compound; system; functional; remark; result
hydroxylated α-cristobalite SiO2(101) (single silanols, 4.9 OH/nm²); band of the antisymmetric C-H stretch of CH2 bonded to C and Ru (2 modes per cell) at the reacting site after the step O-H* + Ru(EtCp)(dmpd) → O-Ru(dmpd)* + EtCpH (dmpd = 2,4-dimethylpentadienyl), computational cell 1.6 nm² in area; r2SCAN+rVV10; "not checked against measurements; the product may have lower forms"; infrared intensity (per cell, field normal to the surface) 3.2 km/mol
clean Si(001)-2×1; band of the antisymmetric C-H stretch of CH3 bonded to Si (2 modes per cell) at the reacting site after the step SiH3CH3(g) → SiH2CH3* + H* (at neighbouring atoms of two dimers in one row (bare Si and bare Ge)), 2.4 nm² cell; r2SCAN+rVV10; "not checked against measurements; the product may have lower forms"; infrared intensity (per cell, field normal to the surface) 1.0 km/mol
hydroxylated m-HfO2(-111) surface (OH coverage: 2.3 nm⁻² terminal, 2.3 nm⁻² bridging); "band of the W-F stretch of F bonded to Hf and W (mixed with the Hf-F stretch of F bonded to Hf and W; skeletal bend at W bonded to five F and two O; one mode per cell) at the reacting site after the step O-H* + WF6 → O-WF5* + HF, computational cell 1.3 nm² in area"; rev-vdW-DF2; "not checked against measurements; other bonds also changed, which the equation doesn't show; the product may have lower forms"; infrared intensity (per cell, field normal to the surface) 2.3 km/mol
bare GaN(10-10); "band of the Si-N stretch of N bonded to three Ga and Si (mixed with the symmetric Ga-N stretch of N bonded to three Ga and Si; one mode per cell) at the reacting site after the step SiMe3(NMe2) → SiMe3* + NMe2*, 1.0 nm² cell"; PBEsol; "not checked against measurements; the product may have lower forms; rough, from few k-points"; infrared intensity (per cell, summed over both in-plane directions) 0.8 km/mol